formula, space group, functional, result
CuSbTeS, "Pnma, no. 62", vdW-DF3-opt2, average volume per atom 24.9 Å3/atom
Mn2Fe2OsF15, "P2_1/c, no. 14", r2SCAN+U, average volume per atom 13.6 Å3/atom
CuMgCdInSe4(101) surface, "I-4, no. 82", r2SCAN+rVV10, surface formation energy 0.67 J/m2
Fe3CuAl4, I4/mmm, DFT (r2SCAN), ρ_calc 5.63 g cm⁻³; cohesion energy 4.27 eV/atom; density of states at the Fermi energy 0.486 per eV per atom
CrMn2SiC, "Cmcm, no. 63", DFT (PBEsol), formation enthalpy -0.24 eV/atom
CuSiO3, Pmma, r2SCAN+U+rVV10, "stabilization energy of the most stable spin configuration found, collinear or not, relative to the trial's own configuration 0.0 meV per magnetic atom; stabilisation energy of non-collinear magnetic order at fixed crystal structure 0.0 meV per magnetic atom; noncollinear stabilization energy relative to the most stable collinear configuration 0.0 meV per magnetic atom; energy lowering from the most stable planar or collinear to a non-coplanar spin structure 0.0 meV per magnetic atom; energy of the FM state above the lowest magnetic order (collinear or noncollinear) 2 meV per magnetic atom; μ₀M (noncollinearity allowed) 0.00 T"
Al2N, P3m1, DFT (r2SCAN), average volume per atom 12.8 Å3/atom
ordered NiSe0.25S0.75, "P-6m2, no. 187", DFT (r2SCAN), ρ_calc 5.84 g cm⁻³; formation energy ΔEcp relative to the most competing phases 11 meV per atom; cohesion energy 4.19 eV/atom
Lu2NiO4, Pnma, r2SCAN+U, ρ_calc 9.63 g cm⁻³; formation energy ΔEcp relative to the most competing phases 126 meV per atom
Mn3F8, P-1, r2SCAN+U, site magnetic moment (max.) 4.15 Bohr magnetons; magnetization 1.09 T; energy advantage of parallel spin alignment over the best alternative arrangement 1 meV per magnetic atom
Rb2GeF6, "Cc, no. 9", DFT (r2SCAN), calculated lowest direct bandgap 4.21 eV
Ca2MoCu, Immm, DFT (r2SCAN), total magnetic moment per atom 0.00 Bohr magnetons per atom